crystal  space group  system  measured  functional  result
tetragonal Ba<sub>4</sub>SbTe<sub>2</sub>Cl  #139  -  -  MACE-MPA-0 (machine-learned potential)  atomic volume 43.1 Å³/atom
tetragonal Mg<sub>3</sub>Ge<sub>2</sub>  #96  Ga incorporated on the Ge sublattice (Ga<sub>Ge</sub>), 1 out of 16  -  DFT-HSE06  density of states within about 0.4 eV of the Fermi energy 0.222 states/eV per atom
orthorhombic Mn<sub>2</sub>Co<sub>3</sub>Si  #65  -  -  DFT-PBEsol  calculated bandgap 0.00 eV
tetragonal Sr<sub>2</sub>GaNbO<sub>6</sub>  #87  -  -  MACE-MPA-0 (machine-learned potential)  atomic volume 12.7 Å³/atom
monoclinic ordered Mg<sub>0.5</sub>Cd<sub>0.5</sub>Te  #12  (010) surface plane, t<sub>film</sub> = 8.4 Å  -  DFT (LDA)  E<sub>vac</sub> − E<sub>CBM</sub> 4.71 eV
hexagonal BN  -  -  band gap 6.4 eV (hexagonal, approximate)  r2SCAN+rVV10  calculated bandgap 4.74 eV
cubic AuNi<sub>5</sub>Se<sub>8</sub>  #216  -  -  DFT-HSE06  density of states within about 0.4 eV of the Fermi energy 0.445 states/eV per atom
A15 Ti<sub>3</sub>Pt  -  Y incorporated on the Pt sublattice (Y<sub>Pt</sub>), 1 out of 8  -  DFT (LDA)  density of states within about 0.4 eV of the Fermi energy 1.278 states/eV per atom